In3Au4Sb (space group Pmm2, #25) was studied in DFT (LDA), where its electronic density of states near the Fermi level (within about 0.4 eV) equals 0.358 states/eV per atom.

Ir2Nb5Ta (space group P-4m2, #115) was studied in DFT-PBEsol, where its electronic density of states near the Fermi level (within about 0.4 eV) equals 0.731 states/eV per atom.

The (11-20) surface of SnGe3 (space group R-3) (5.2 Å film) was studied in DFT (LDA), where its vacuum work function equals 4.56 eV.

the TlRbO(110) surface (space group C2/m, #12) (10.6 Å thick) was studied in HISS+SOC (remark: doubtful: it includes the strain energy of another functional's geometry), where its surface energy σ equals 0.22 J/m^2.

A neutral Cu-on-Pt antisite (next to 4 Hf and 8 Pt) in HfPt6Cu (space group P4/mmm) (32-atom cell) was studied in DFT-r2SCAN, where its avg. 1NN radial relaxation around the defect (+ outward, − inward) equals -0.028 Å and its max. displacement of host atoms equals 0.045 Å.

The (001) surface of CrCo (space group Pmma) (17.2 Å film) was studied in r²SCAN+rVV10, where its vacuum work function equals 4.33 eV.

Within DFT (LDA), Co substituting for Au (site 1 of 2) in KAuCl4 (space group P21/c) (1 in 4) is found to have a computed max. energy gap near EF of 0.448 eV and a computed occupied-unoccupied gap of 0.016 eV.

Within optB88-vdW, the (11-20) surface of RhCoNiAl3 (space group P3m1) (6.1 Å film) is found to have a net magnetic moment μ of 0.00 μB/atom.

The (010) surface of Mg2Ag3In (space group Cmmm) (6.9 Å film) was studied in DFT (LDA), where its vacuum work function equals 4.26 eV.

Within DFT-HSE06, Sb incorporated on the Sn sublattice in SnPb4S4Se (space group C2, #5) (1/5 substitution) is found to have a computed occupied-unoccupied gap of 0.000 eV.

Within DFT-HSE06, a neutral Pb-on-S antisite defect (site 3 of 5) in Cd3Pb3S5Se (space group P1, #1) (24 atoms/cell) is found to have a computed max. energy gap near EF of 0.564 eV and a computed occupied-unoccupied gap of 0.000 eV.

Br substituting for F in Rb2CaZnF6 (space group Fm-3m) (1 in 24) was studied in DFT-HSE06, where its computed max. energy gap near EF equals 6.878 eV and its computed occupied-unoccupied gap equals 6.878 eV.